Calculated properties

compound	symmetry	case	theory	remark	Seebeck coefficient at 900 K and a carrier concentration of 1e+18 cm⁻³ [μV/K]	Seebeck coefficient at 900 K and a carrier concentration of 1e+19 cm⁻³ [μV/K]	Seebeck coefficient at 900 K and a carrier concentration of 1e+20 cm⁻³ [μV/K]	Seebeck coefficient at 900 K and a carrier concentration of 1e+21 cm⁻³ [μV/K]
Li2AuIn	F-43m	holes	r2SCAN + spin-orbit coupling	The undoped crystal's own electrons and holes change the coefficient by 10 μV/K or more up to 10²⁰ per cm³ at 300 K, up to 10²¹ at 600 K and up to 10²¹ at 900 K, and the second set's often at heavier doping and lower temperature too. Those values, of which some even have their sign reversed, hang on the overlap, and on giving electrons and holes the same relaxation time. r2SCAN can close a real gap. HSE06 gives these bands no gap	-1	-1	-1	-2